formula & space group & case & functional & result \\
\hline
intermetallic Rh2ZnIn & P4/mmm & +2% biaxial strain in the (110) plane, other dimensions held & PET-OMat-S (machine-learned potential) & energy relative to the unstrained cell 12.91 meV/atom; mean in-plane stress, positive in tension 6.369 GPa \\
SrBi2S6 (strontium bismuth sulfide) & P-31m & +1% uniaxial strain along [1-100] & mBEEF & energy relative to the unstrained cell 0.322 meV/atom; uniaxial stress, positive in tension 0.381 GPa \\
SnPbGe2Si8 & P1 & +1.2% biaxial strain in the (010) plane & PET-OMat-S (machine-learned potential) & energy relative to the unstrained cell 2.753 meV/atom; mean in-plane stress, positive in tension 1.590 GPa \\
zinc-blende CdSe & F-43m & +3% uniaxial strain along [111] & Stillinger-Weber (force field) & energy relative to the unstrained cell 6.706 meV/atom; uniaxial stress, positive in tension 2.593 GPa \\
Hf6PtAl2 & P-62m & -3% biaxial strain in the (11-20) plane, other dimensions held & SevenNet-0 (machine-learned potential) & energy relative to the unstrained cell 30.07 meV/atom; mean in-plane stress, positive in tension -8.415 GPa \\
ordered In0.5Al0.5Cl3 & C2 & -0.5% biaxial strain in the (001) plane & vdW-DF-cx & energy relative to the unstrained cell 0.270 meV/atom; mean in-plane stress, positive in tension -0.362 GPa \\
Al2NP & Pmc21 & -4.5% uniaxial strain along [010] & WC & energy relative to the unstrained cell 14.82 meV/atom; uniaxial stress, positive in tension -6.875 GPa \\
2H-ScCuO2 & P63/mmc & +1% uniaxial strain along [0001] & rigid-ion Morse (force field) & energy relative to the unstrained cell 1.838 meV/atom; uniaxial stress, positive in tension 4.594 GPa \\